First-principles data

- epsilon-diiron nitride (P-31m): r2SCAN distance between the nearest iron and nitrogen atoms 1.97 Å
- diamond (carbon), Sn substitutional complexed with a Sn substitutional: HSE06 (remark: Sn_C–Sn_C(+2) may not be converged; shallow levels aren't counted) upper limit of the stable charge-state range 2 e
- Ag2 Hg1 S2 Se2 Sn1 (Fmm2), (010) facet, top layer Ag$_{2}$Se$_{2}$, then HgSnS$_{2}$: r2SCAN+rVV10 electron work function 5.73 eV
- Li2 Nb1 O6 Ta1 (R3), Nb-on-Ta antisite: r2SCAN with HSE06 band edges (remark: further charges may be stable) ZPL position for electron capture by a center of charge +3 4.09 eV, structural relaxation energy after a defect of charge +3 captures an electron 1.34 eV, average vibrational quantum for electron capture by a centre of charge +3 80 meV, lower bound on the HR factor for electron capture at charge +3 16.8, classical ΔE$_{b}$ for nonradiative electron capture at charge +3 1.42 eV, free-to-bound emission peak (radiative electron capture, initial q = +3) 2.76 eV
- Na3Cd2AsO6 (C2/m), Mo on As's site, in the growth that favours it most: r2SCAN with HSE06 band edges (remark: further charges may be stable) defect formation energy ΔH$_{D}$,q (q = +1, E$_{F}$ = E$_{V}$) -2.16 eV, defect formation energy ΔH$_{D}$,q (q = -1, E$_{F}$ = E$_{V}$) 3.25 eV
- zinc tantalate (Pbcn), neutral Zn vacancy defect, Zn-rich regime: r2SCAN defect formation enthalpy ΔH$_{f}$ 6.69 eV
- Ni3 Pt1 Si2 (P4mm), (111) facet, top layer Si, then Pt: r2SCAN electron work function 5.09 eV
- IrSbP (P21/c), N on P's site, in the growth that favours it most: r2SCAN with HSE06 band edges defect formation energy at mid-gap 2.96 eV
- C$_{14}$H$_{14}$MnN$_{2}$O$_{5}$S$_{2}$ (C2/c), (001) facet, top layer H (out of CHS), then a half layer of H, CS (out of CHS), H, C, 2 C, O, CH, C, HO, C, N, H, H, MnO, H, H, N, C, HO, C, CH, O, 2 C, C, H and CHS, from the bulk band edges: HSE06 electron affinity χ 1.92 eV
- strontium nitride fluoride (Fd-3m), N-on-F antisite: r2SCAN with HSE06 band edges (remark: further charges may be stable) number of unpaired electrons per defect of charge 0 2, number of unpaired electrons per defect of charge -1 1, number of unpaired electrons per defect of charge -2 0.00
- Ba2 La1 O6 Ta1 (C2/m), (001) facet, top layer a half layer of La, then O, from the bulk band edges: HSE06 electron affinity χ -1.31 eV
- O2 Sc1 Se1 Y1 (P2$_{1}$/m), N-for-Se substitution, under the most favorable growth conditions for the defect: r2SCAN with HSE06 band edges (remark: further charges may be stable) defect formation energy at mid-gap 3.46 eV